Computed values

compound; space group; functional; optical reflectivity R at 450 nm [%]; optical reflectivity R at 550 nm [%]; optical reflectivity R at 633 nm [%]; optical reflectivity R at 650 nm [%]
Sr₂Pd₅Ga₃; Ibam, orthorhombic; DFT-r2SCAN; 48; 60; 66; 66